We ran PET-OMAD-S (machine-learned potential) on Hf2NbC2N in P3m1 and found that its GH is 166.1 GPa, its E_VRH is 408.8 GPa, its elastic tensor component C11 is 465.4 GPa, its elastic tensor component C12 is 133.7 GPa, its elastic tensor component C13 is 161.7 GPa and its elastic tensor component C33 is 432.0 GPa.

We ran GGA-PBEsol on delafossite CuScO2 in R-3m and found that its bulk modulus B0 is 148 GPa.

When ordered In0.5Ga0.5N in P3m1 (under biaxial strain of +1.2% in the (0001) plane) is calculated with GFN1-xTB (tight binding), the strain energy is 2.059 meV atom⁻¹ and the mean biaxial stress (tension positive) is 1.881 GPa.

When half-Heusler BiNiSc is calculated with GGA-PBEsol, the average volume per atom is 19.5 Å³/atom.

When Ti4C3N in Pm-3m is calculated with LDA, the average volume per atom is 9.5 Å³/atom.

We ran GGA-PBEsol on W2RhAl5 in P4/mmm and found that its bulk modulus B0 is 173 GPa.

We ran PBE0@PBE on SrGaSiH in P3m1 (-2% biaxial strain in the (0001) plane) and found that its calculated smallest valence-to-conduction band gap at the same k-point is 2.513 eV.

When Nb2C in P-3m1 (under an applied pressure of 6 GPa) is calculated with r²SCAN, the calculated energy gap is 0.00 eV. Experimentally, NbC0.5 (alloy, orthorhombic) at ambient pressure has a band gap of 0 eV (a metal, no gap).

When 3R-CaGe2 is calculated with LDA, the average volume per atom is 22.5 Å³/atom.

When ordered Ga0.5Al0.5N in R-3m (under biaxial strain of -1% in the (11-20) plane) is calculated with GGA-PBEsol, the longitudinal wave velocity of the polycrystalline aggregate is 9.339 km/s, the aggregate shear-wave velocity VS is 5.643 km/s and the Debye temperature ΘD from the average sound velocity is 902.2 K.

We ran GGA-PBE on CaC2 in I4/mmm (remark: doubtful) and found that its directional harmonic mean hole mass ⟨1/mh*⟩⁻¹ is 2.268 m₀.

We ran GGA-PBE on hexagonal LaCl3 and found that its average volume per atom is 27.4 Å³/atom.